Simulation summary

crystal & symmetry & functional & remark & magnetic moment per atom [μ_B/atom] \\
\hline
Y3Bi2Se & P-3m1 & DFT (r2SCAN) & - & 0.00 \\
monoclinic ordered Ba$_{0.25}$Sr$_{0.75}$ZrO$_{3}$ & Pm, #6 & DFT (r2SCAN) & - & 0.00 \\
tetragonal ordered Mg$_{0.25}$Cd$_{0.5}$Zn$_{0.25}$Se & I$\bar{4}$2m, #121 & r2SCAN+rVV10 & - & 0.00 \\
enargite (Cu$_{3}$AsS$_{4}$) & - & hybrid DFT (HSE06) & - & 0.00 \\
triclinic Cs$_{2}$PbO$_{2}$ & P$\bar{1}$, #2 & r2SCANh & - & 0.00 \\
rhombohedral Ir$_{4}$Cu & R$\bar{3}$m, #166 & DFT (r2SCAN) & - & 0.00 \\
CeGaSbO6 & P312 & DFT (r2SCAN) & - & 0.00 \\
orthorhombic NdScTe$_{3}$ & Cmcm, #63 & r2SCAN+rVV10 & 4f moments left out & 0.00 \\
hexagonal Ba$_{3}$Ag$_{3}$Au$_{2}$ & P$\bar{6}$2m, #189 & DFT (r2SCAN) & - & 0.00 \\
Ag2HgSe2 & C2/m & r2SCAN+rVV10 & - & 0.00 \\
hexagonal Sc$_{3}$N$_{2}$S & P6$_{3}$/mmc, #194 & r2SCAN+rVV10 & - & 0.00 \\
CaZnAl3 & I4mm & DFT (r2SCAN) & - & 0.00 \\
cubic ZrFeSb & F$\bar{4}$3m, #216 & DFT (r2SCAN) & - & 0.33 \\
VCo2Ni & R-3m & DFT (PBEsol) & the magnetic order is undecided & 0.16 \\
Ag2CdSnTe3Se & Cm & r2SCAN+rVV10 & - & 0.00 \\
triclinic ZrGe$_{4}$O$_{10}$ & P$\bar{1}$, #2 & DFT (r2SCAN) & - & 0.00 \\
orthorhombic Li$_{3}$CuS$_{2}$ & Ibam, #72 & rev-vdW-DF2 & - & 0.00 \\
Mo2TeS3 & P3m1 & vdW-DF-cx & - & 0.00 \\
ilmenite-type CuVO$_{3}$ & R$\bar{3}$, #148 & DFT (r2SCAN) & - & 0.00 \\
GaTa4Te6Se2 & Imm2 & r2SCAN+rVV10 & the magnetic order is undecided & 0.08 \\
Rb2SeO4 & Pnma & DFT (r2SCAN) & - & 0.00 \\
hexagonal SrTa$_{4}$O$_{11}$ & P6$_{3}$22, #182 & hybrid DFT (HSE06) & - & 0.00 \\
triclinic CaGa$_{2}$Si$_{2}$O$_{8}$ & P$\bar{1}$, #2 & r2SCAN+rVV10 & - & 0.00 \\
In7GaO12 & C2/c & hybrid DFT (HSE06) & - & 0.00 \\